According to RPBE ΔSCF on r2SCAN+rVV10 geometries, a C atom (bonded to 2 H, N and C) of intact adsorbed (3-dimethylaminopropyl)dimethylindium on uncovered (111) face of copper (coverage 1.14 per nm²) (remark: not checked against measurements; partly dissociated, with a bond stretched by over 18%; at best metastable, as a reacted form is lower) has a core-level C 1s binding-energy shift (relative to C bonded to 2 H, N and C in gaseous InMe2(dmp), after adding the adsorbate-free surface's work function) of -1.39 eV.
At the rev-vdW-DF2 level, atomic N on the Ru(10-10) surface (the most weakly bound atom of an adsorbed layer of 10.1 N atoms/nm² (7 per cell), with the others left on the surface, most stable site) (remark: metastable, as a structure with two adatoms bonded lies lower) shows a ν_min(N) (lowest of 3 modes, fixed host) of 373 cm⁻¹, a N local vibrational mode (LVM) frequency, middle of three, host frozen of 468 cm⁻¹ and a largest of the three nitrogen vibration frequencies in the rigid-lattice approximation of 617 cm⁻¹.
At the HSE level, Ti on Zr's site next to a vacancy of O in monoclinic ZrO2 (P21/c) (charge -1, spin 1/2, on the O site with 3 Zr at a mean 2.09 Å, about C1 symmetry, nucleus: O with 2 Zr at 2.03 to 2.05 Å and 1 Ti at 2.06 Å, 2.06 Å from the atom with the most spin) shows a spin-up minus spin-down p occupation in the atom's PAW sphere of -0.005 electrons.
According to optB88-vdW//rev-vdW-DF2, the elementary step TiI₄* + H* → TiI₃* + HI* on Si/Ti-terminated Ti₅Si₃(0001) (remark: this method puts whole depositions too far uphill; the program warned about an electronic state) has a reaction energy for separately adsorbed reactants and products of 1.31 eV.